HSE06 (relaxed in HSE06) predicts that H interstitial in 4:1:1 (In:Ga:Sn) amorphous In-Ga-Sn oxide (mean over samples, Fermi level at the conduction band minimum, against ½H2) (remark: a learned potential made the glass; the activation energy is too high, to judge by measurements on In-Ga-Zn oxides) has an E_f + E_m (lowest formation energy, long-range migration barrier), q = +1 of -0.11 eV.
r²SCAN predicts that H interstitial in 3:1:2 (In:Si:Zn) amorphous In-Si-Zn oxide (145-atom sample no. 2, Fermi level at the conduction band minimum, against ½H2) (remark: a learned potential made the glass; the activation energy is too high, to judge by measurements on In-Ga-Zn oxides) has an E_f + E_m (lowest formation energy, long-range migration barrier), q = +1 of 0.15 eV.